Simulation summary

With r2SCAN+rVV10, we obtain for a C atom (in C8H10O2Ru; bonded to 3 C and Ru; one of 2 alike) of the adsorbed product of the step Ru(dmbd)(CO)3 → Ru(dmbd)(CO)2* + CO (dmbd = 2,3-dimethylbutadiene) on hydroxyl-terminated α-Al<sub>2</sub>O<sub>3</sub>(0001) at a bridging OH coverage of 15.3 nm⁻² (coverage 0.73 per nm²) (remark: the product may have lower forms) a shortest bond length C-C of 1.43 Å, a longest bond length C-C of 1.50 Å, a bond length C-Ru of 2.16 Å and a height above the adsorbate-free surface's top heavy atom of 4.0 Å.